Calculated properties

Formula & Case & Method & Result \\
\hline
gaseous Ta(SiCl3)Cl4⁻ & doublet, rearranged, anion of: tetrachloro(trichlorosilyl)tantalum & ωB97X-D3(BJ) & Hirshfeld charge on the Ta atom 0.37 e; Hirshfeld spin population on the Ta atom 0.76 \\
gaseous TaCl3(NEtMe) & name: trichloro(ethylmethylamido)tantalum & ωB97X-D3(BJ) & Hirshfeld charge on the Ta atom 0.53 e; least positive Hirshfeld charge on one Cl atom -0.20 e; most positive Hirshfeld charge on one Cl atom -0.17 e; Hirshfeld charge on the ethylmethylamido ligand 0.04 e; Hirshfeld spin population on the Ta atom 0.80; lowest Hirshfeld spin population on one Cl atom 0.05 \\